We ran r2SCAN meta-GGA on In4GaAs3P2 in Imm2 and found that its density is 6.361 g/cm³, its mean distance to the nearest neighbour is 2.719 Å, its lattice constant a is 3.872 Å, its lattice constant b is 5.556 Å, its lattice constant c is 19.80 Å and its mean distance from the P site to its 6 nearest neighbours is 2.732 Å.
We ran r2SCAN meta-GGA on BAl3PSb3 in R3m and found that its density is 4.028 g/cm³, its mean distance to the nearest neighbour is 2.457 Å, its lattice constant a is 4.137 Å, its lattice constant c is 40.73 Å and its mean distance from the B site to its 4 nearest neighbours is 2.407 Å.
Experimentally, ZrS2 (hexagonal, P-3m1) has a density of 3.82 g/cm³ (298 K). When zirconium(IV) sulfide in Fd-3m is calculated with r2SCAN meta-GGA, the density is 3.608 g/cm³, the mean distance to the nearest neighbour is 2.571 Å, the lattice constant a is 10.46 Å and the mean distance from the Zr site to its 6 nearest neighbours is 2.571 Å.
When Zr3Ir2RhGa3 in P-62m is calculated with r2SCAN meta-GGA, the density is 10.49 g/cm³, the mean distance to the nearest neighbour is 2.665 Å, the lattice constant a is 7.210 Å, the lattice constant c is 3.412 Å and the mean distance from the Ga site to its 4 nearest neighbours is 2.623 Å.
We ran r2SCAN meta-GGA on FeMn in R-3m (remark: not the ground state; doubtful) and found that its density is 9.032 g/cm³, its mean distance to the nearest neighbour is 2.430 Å, its lattice constant a is 2.430 Å, its lattice constant c is 11.94 Å and its shortest distance from Fe to another atom is 2.430 Å.
We ran r2SCAN+D3(BJ) on CH4N2Te in P4/nmm and found that its density is 2.679 g/cm³, its mean distance to the nearest neighbour is 1.188 Å, its lattice constant a is 5.761 Å, its lattice constant c is 6.411 Å and its mean distance from the Te site to its first shell of neighbours is 1.985 Å.
When Ca2LaGaCu2Se6 in Pm is calculated with HSE06 hybrid DFT, the density is 5.159 g/cm³, the mean distance to the nearest neighbour is 2.647 Å, the lattice constant a is 8.385 Å, the lattice constant b is 4.005 Å, the lattice constant c is 8.736 Å and the β of the conventional cell is 102.5 °.
When cubic SrTaO3 (+3% biaxial strain in the (110) plane) is calculated with r2SCAN meta-GGA, the density is 7.776 g/cm³, the mean distance to the nearest neighbour is 2.181 Å, the shortest distance from Ta to its first shell of neighbours is 2.019 Å, the longest distance from Ta to its first shell of neighbours is 2.076 Å and the strain normal to the (110) plane is -2.760 %.
We ran r2SCAN meta-GGA on CoCu2Al3 in P-3m1 and found that its density is 6.018 g/cm³, its mean distance to the nearest neighbour is 2.470 Å, its lattice constant a is 4.094 Å, its lattice constant c is 5.074 Å and its mean distance from the Co site to its 8 nearest neighbours is 2.510 Å.
Measurements on U2RuC2 (I4/mmm) find c = 12.57 Å (filled MoSi2 type). When U2RuC2 in I4/mmm is calculated with DFT (PBEsol), the density is 14.05 g/cm³, the mean distance to the nearest neighbour is 2.180 Å, the lattice constant a is 3.398 Å, the lattice constant c is 12.31 Å and the mean distance from the Ru site to its 2 nearest neighbours is 2.126 Å.
When RuAl2B2 in P4/mbm is calculated with r2SCAN meta-GGA, the density is 5.688 g/cm³, the mean distance to the nearest neighbour is 2.065 Å, the lattice constant a is 5.710 Å, the lattice constant c is 3.164 Å and the mean distance from the Ru site to its 4 nearest neighbours is 2.337 Å.
When Sn3Pb4SeTe6 in C2/m is calculated with r2SCAN meta-GGA, the density is 7.279 g/cm³, the mean distance to the nearest neighbour is 3.143 Å, the lattice constant a is 14.35 Å, the lattice constant b is 6.434 Å, the lattice constant c is 10.13 Å and the β of the conventional cell is 98.23 °.